Calculated properties

barium rhodium antimonide (BaRh2Sb2) [I4/mmm, no. 139] / r2SCAN+rVV10 / volume 24.5 Å³/atom
strontium calcium nitride (SrCa2N2) [Pbcn, no. 60] / r2SCAN+U / theoretical least direct gap 1.66 eV
thallium zinc oxide (Tl2ZnO2) [C2/c, no. 15] / DFT-r2SCAN / energy of formation -0.92 eV/atom
ordered In0.5Al0.5N [Pmc21, no. 26] / DD-RSH-CAM with spin-orbit coupling / theoretical band gap 2.92 eV; vs measured: In0.5Al0.5N (alloy, wurtzite, P63mc): optical gap = 2.56 eV (film, sputtered on sapphire, degenerate n-type 10^20-10^21 cm-3, Burstein-Moss shifted)
Co-Sn compound CoSn [Pnma, no. 62] / DFT-r2SCAN / volume 17.0 Å³/atom
cobalt ruthenium phosphide (CoRuP2) [Pmc21, no. 26] / DFT-r2SCAN / density 7.39 g/cm³ / energy above competing phases 25 meV/atom / cohesive energy 5.01 eV/atom / states at Fermi level 0.35 per eV per atom
LiSrLa3ZnSb2O12 [Pc], (001) surface / DFT-r2SCAN (remark: may be polar) / surface energy 1.39 J/m2
scandium zirconium nitride (Sc7ZrN8) [Fm-3m, no. 225] / DFT-r2SCAN / density 4.70 g/cm³ / energy above competing phases -3 meV/atom / cohesive energy 6.69 eV/atom / states at Fermi level 0.11 per eV per atom